formula; symmetry; case; method; remark; result
LiAl; Fd-3m; rearranged defect that replaces one Al with C; r2SCAN + defect scattering theory; "not checked against measurements; may depend on the cell's size"; specific residual resistivity (dilute limit) 305 μΩ cm per at.%
CaSi; Cmcm; (V_Ca + N_i) complex; RPBE + defect scattering theory; not checked against measurements; direction-averaged residual resistivity per atomic percent in the dilute limit 65.3 μΩ cm per at.%
Al3V; I4/mmm; (v_Al + N_i) complex, empty 2b Al site, TiAl3-type (D0_22) structure; PBEsol + defect scattering theory; "not checked against measurements; only the initial slope, as a whole at.% may add far less; may not be converged with the cell's size"; direction-averaged residual resistivity per atomic percent in the dilute limit 55.9 μΩ cm per at.%
CoSi; P2_13; P on Si's site near Si on Co's site; r2SCAN + defect scattering theory; "not checked against measurements; only the initial slope, as a whole at.% may add far less; another form has nearly the same energy; may not be converged with the cell's size"; specific residual resistivity (dilute limit) 4190 μΩ cm per at.%
Al3Ti; I4/mmm; interstitial C next to a vacancy of Ti, D022 structure; RPBE + defect scattering theory; "not checked against measurements; probably only metastable against splitting into two defects"; direction-averaged residual resistivity per atomic percent in the dilute limit 35.4 μΩ cm per at.%
Al3Hf; I4/mmm; (V_Hf + C_i) complex, Strukturbericht D0_22; RPBE + defect scattering theory; "not checked against measurements; probably only metastable against splitting into two defects"; direction-averaged residual resistivity per atomic percent in the dilute limit 32.2 μΩ cm per at.%
RuAl; Pm-3m; rearranged defect that replaces one Al with O; RPBE + defect scattering theory; "not checked against measurements; it's magnetic in only some functionals"; specific residual resistivity (dilute limit) 16.0 μΩ cm per at.%
Pd2Al3; P-3m1; (V_Al + N_i) complex, Al vacancy at Wyckoff 1a; LAK + defect scattering theory; "not checked against measurements; only metastable, as the same atoms are lower as a pair"; direction-averaged residual resistivity per atomic percent in the dilute limit 42.8 μΩ cm per at.%